Calculations on the Co₂PrAs₂(001) surface (space group No. 139) with RPBE yield an E<sub>ads</sub>(C) from RPBE of 3.21 eV, a RPBE adsorption energy of CH<sub>3</sub> of 0.54 eV and a difference in adsorption energy (C minus CH<sub>3</sub>) calculated with the RPBE functional of 2.67 eV.
With RPBE, we obtain for a (100) slab of Nd<sub>2</sub>NiRhC<sub>4</sub> (space group Pmm2) an E<sub>ads</sub>(C) from RPBE of 2.79 eV.
Calculations on the (100) surface of GdIrSb (space group Pnma) with RPBE yield an E<sub>ads</sub>(C) from RPBE of 3.45 eV.
Calculations on the (10-11) surface of ThRhP (space group P-6m2) with RPBE yield an E<sub>ads</sub>(C) from RPBE of 2.46 eV.
Calculations on a (01-11) slab of Rh<sub>2</sub>In<sub>2</sub>Sn (space group P-3m1) with RPBE yield an E<sub>ads</sub>(C) from RPBE of 3.62 eV, a RPBE adsorption energy of CH<sub>3</sub> of 1.05 eV and a difference in adsorption energy (C minus CH<sub>3</sub>) calculated with the RPBE functional of 2.57 eV.
With RPBE, we obtain for a (101) slab of ZrCuSn (space group Pnma) an E<sub>ads</sub>(C) from RPBE of 1.39 eV.
Calculations on a (10-10) slab of YPd<sub>2</sub>Al<sub>3</sub> (space group P6/mmm) with RPBE yield an E<sub>ads</sub>(C) from RPBE of 2.01 eV.
Calculations on the (0001) surface of Mg2Ni3P (space group R-3m) with RPBE yield an E<sub>ads</sub>(C) from RPBE of 1.91 eV, a RPBE adsorption energy of CH<sub>3</sub> of 0.91 eV and a difference in adsorption energy (C minus CH<sub>3</sub>) calculated with the RPBE functional of 1.00 eV.
With RPBE, we obtain for a (110) slab of ThNiBeC (space group P4/nmm) an E<sub>ads</sub>(C) from RPBE of 1.77 eV.
Calculations on a (001) slab of LaIrZnSn<sub>2</sub> (space group P4/nmm) with RPBE yield an E<sub>ads</sub>(C) from RPBE of 3.41 eV, a RPBE adsorption energy of CH<sub>3</sub> of 0.76 eV and a difference in adsorption energy (C minus CH<sub>3</sub>) calculated with the RPBE functional of 2.66 eV.
With RPBE, we obtain for a (111) slab of LuPdAu<sub>2</sub> (space group P4/mmm) (remark: relaxed again to a volume 9% larger than its try's) an E<sub>ads</sub>(C) from RPBE of 4.23 eV, a RPBE adsorption energy of CH<sub>3</sub> of 1.10 eV and a difference in adsorption energy (C minus CH<sub>3</sub>) calculated with the RPBE functional of 3.12 eV.
Calculations on the (001) surface of PrNiAs2 (space group Cmme) with RPBE yield an E<sub>ads</sub>(C) from RPBE of 3.27 eV, a RPBE adsorption energy of CH<sub>3</sub> of 1.30 eV and a difference in adsorption energy (C minus CH<sub>3</sub>) calculated with the RPBE functional of 1.97 eV.